clean (10-10)-oriented GaN with a lone indium atom in the closest of the like top-layer sites not bonded to the reaction site, reaction Ga(CH3)3(g) → Ga(CH3)2* + CH3* (dissociative adsorption; Ga(CH3)2 goes to the N atom and CH3 to the Ga atom) at two bonded surface atoms (bare Ga and bare N), slab model with a 1.32 nm² lateral cell by r²SCAN+rVV10 → d(Ga–N) at the TS (bond formed) 2.06 Å, d(C–Ga) at the TS (bond formed) 2.84 Å, transition-state interatomic distance of the Ga–C bond broken in the reaction 2.08 Å, lower bound on the magnitude of the imaginary frequency at the transition state 62 cm^-1